- bare Ru(0001) surface, tricarbonyl(trimethylenemethane)ruthenium adsorbed on a full inhibitor layer of N,N-dimethylaniline (bound by PhNMe2 → C8H10N* + ½ H2; 1.9 per nm²), 1.57 nm² cell: transition-state theory on r2SCAN+rVV10 (remark: not checked against measurements; with estimated vibrations) Arrhenius activation energy of molecular desorption (250 °C) 0.50 eV, log10 of the prefactor of molecular desorption in s⁻¹ (250 °C) 17.6, log10 of the rate constant of molecular desorption in s⁻¹ (150 °C) 11.6, log10 of the rate constant of molecular desorption in s⁻¹ (250 °C) 12.8
- bare Mo(110) surface, acetylacetone (enol) adsorbed, 1.12 nm² cell: transition-state theory on r2SCAN+rVV10 Arrhenius activation energy of molecular desorption (250 °C) 2.95 eV, log10 of the prefactor of molecular desorption in s⁻¹ (250 °C) 20.3, log10 of the rate constant of molecular desorption in s⁻¹ (150 °C) -14.8, log10 of the rate constant of molecular desorption in s⁻¹ (250 °C) -8.1, log10 of the rate constant of molecular desorption in s⁻¹ (350 °C) -3.6, log10 of the rate constant of molecular desorption in s⁻¹ (450 °C) -0.3
- amorphous HfO2 with 6.7 OH per 100 Å² of surface, HfI4 adsorbed on a full inhibitor layer of (dimethylamino)trimethylsilane (bound by SiMe3(NMe2) + H* → SiC3H9* + C2H7N; 2.5 per nm²), less one molecule per cell,, 1.19 nm² cell: transition-state theory on r2SCAN+rVV10 (remark: not checked against measurements; it binds more strongly between the inhibitors; one patch of a glass that a learned potential made; with estimated vibrations) Arrhenius activation energy of molecular desorption (250 °C) 1.32 eV, log10 of the prefactor of molecular desorption in s⁻¹ (250 °C) 19.2, log10 of the rate constant of molecular desorption in s⁻¹ (150 °C) 3.5, log10 of the rate constant of molecular desorption in s⁻¹ (250 °C) 6.5, log10 of the rate constant of molecular desorption in s⁻¹ (350 °C) 8.6
- SiOCH, modeled as methylated amorphous SiO2 with 2.8 Si-CH3 and 1.4 OH per nm², isopropanol adsorbed, 1.45 nm² cell: transition-state theory on r2SCAN+rVV10 (remark: not checked against measurements; one patch of a glass that a learned potential made; the slab may have a lower form) Arrhenius activation energy of molecular desorption (250 °C) 0.73 eV, log10 of the prefactor of molecular desorption in s⁻¹ (250 °C) 17.0, log10 of the rate constant of molecular desorption in s⁻¹ (150 °C) 8.3, log10 of the rate constant of molecular desorption in s⁻¹ (250 °C) 10.0, log10 of the rate constant of molecular desorption in s⁻¹ (350 °C) 11.1, log10 of the rate constant of molecular desorption in s⁻¹ (450 °C) 11.9
- non-crystalline Si3N4 with 4.3 surface NH2 and 4.3 surface NH per square nanometer, (tert-butyl)phosphine adsorbed, 1.16 nm² cell: transition-state theory on rev-vdW-DF2//r2SCAN+rVV10 (remark: not checked against measurements; one patch of a glass that a learned potential made; the slab has a lower form) Arrhenius activation energy of molecular desorption (250 °C) 0.36 eV, log10 of the rate constant of molecular desorption in s⁻¹ (150 °C) 11.9, log10 of the rate constant of molecular desorption in s⁻¹ (250 °C) 12.7
- amorphous Al2O3 with 7.2 OH per 100 Å² of surface, BCl3 adsorbed, 1.11 nm² cell: transition-state theory on ωB97M-V//r2SCAN+rVV10 (remark: not checked against measurements; includes a surface proton's move; one patch of a glass that a learned potential made; the slab has a lower form) Arrhenius activation energy of molecular desorption (250 °C) 1.83 eV, log10 of the rate constant of molecular desorption in s⁻¹ (150 °C) -4.6, log10 of the rate constant of molecular desorption in s⁻¹ (250 °C) -0.4, log10 of the rate constant of molecular desorption in s⁻¹ (350 °C) 2.4, log10 of the rate constant of molecular desorption in s⁻¹ (450 °C) 4.4
- bare W(110) surface, tetrakis(dimethylamido)molybdenum adsorbed on a full inhibitor layer of acetylacetone (enol) (bound by Hacac → C5H7O2* + ½ H2; 2.7 per nm²), less one molecule per cell,, 1.48 nm² cell: transition-state theory on optB88-vdW//r2SCAN+rVV10 (remark: not checked against measurements; it binds more strongly between the inhibitors; its electronic state is in doubt; rates may be too high at low temperature; with estimated vibrations) Arrhenius activation energy of molecular desorption (250 °C) 1.15 eV, log10 of the rate constant of molecular desorption in s⁻¹ (150 °C) 4.9, log10 of the rate constant of molecular desorption in s⁻¹ (250 °C) 7.6, log10 of the rate constant of molecular desorption in s⁻¹ (350 °C) 9.3
- TiN(111), with a full layer of O in the places of the next N, and H on one O in three, 3-hexyne adsorbed, 0.93 nm² cell: transition-state theory on r2SCAN+rVV10 (remark: not checked against measurements) Arrhenius activation energy of molecular desorption (250 °C) 0.76 eV, log10 of the prefactor of molecular desorption in s⁻¹ (250 °C) 17.3, log10 of the rate constant of molecular desorption in s⁻¹ (150 °C) 8.2, log10 of the rate constant of molecular desorption in s⁻¹ (250 °C) 9.9, log10 of the rate constant of molecular desorption in s⁻¹ (350 °C) 11.1, log10 of the rate constant of molecular desorption in s⁻¹ (450 °C) 11.9